Computed values

compound, symmetry, case, experiment, theory, remark, result
AlBN2, "R3m, rhombohedral", on the lattice of GaBN2, -, DFT (PBEsol), doubtful, hole mass (harmonic mean over directions) 0.664 m_e
Mo3Ir2NiSi3, P3m1, -, -, DFT (PBEsol), -, volume 16 Å³ per atom
CrRuFe2, P4/mmm, +1.6% uniaxial strain along [110], -, DFT (PBEsol), doubtful, net magnetic moment 0.4 μB per atom
cobalt digermanide, "I4/mcm, tetragonal", -, "CoGe2 (phase not stated): band gap 0 eV (metallic, no gap)", DFT (PBEsol), -, calculated band gap 0.0 eV
Pt3Ni2CuAl6, Cmmm, -, -, DFT (PBEsol), -, density of states within about 0.4 eV of the Fermi level 0.349 states/eV per atom
C4H6N2O4, "P-1, triclinic", -, -, rVV10, doubtful, hole mass (harmonic mean over directions) 3.278 m_e
AgSbSe, "Pnma, orthorhombic", +1.6% uniaxial strain along [001], -, B3LYP, "doubtful: the run may have ended in a false, metastable or unconverged electronic or spin state", calculated band gap 0.3 eV
YLuSc2O6, "P-3m1, trigonal", -, -, HLE16, doubtful, hole mass (harmonic mean over directions) 1.046 m_e